DFT results

- WIr8 (I4/mmm): DFT-r2SCAN modulus of rigidity (G) 231 GPa, modulus of elasticity 575 GPa, Poisson ratio (ν) 0.24, crystallographic density Dx 22.1 g/cm^3, bulk modulus of elasticity 372 GPa, elastic anisotropy (universal index) 0.23
- tetragonal Fe6GaGe (P4/mmm, no. 123): DFT-r2SCAN Ga local moment -0.09 μB, Ge local moment -0.07 μB
- Ag2CuCoF6 (P21/c): r2SCAN+U effective mass of electrons 3.20 m₀
- monoclinic ordered K0.25Li0.75CuF3 (C2/m, no. 12): DFT-r2SCAN n-type DOS effective mass 9.7 m₀, effective density of states in the conduction band at 300 K 7.5e+20 per cm³, gap to the next-higher conduction band in the same spin channel 0.03 eV, hole effective mass mp* 4.0 m₀, valence band DOS mass 3.9 m₀, effective valence band density of states (300 K) 1.9e+20 per cm³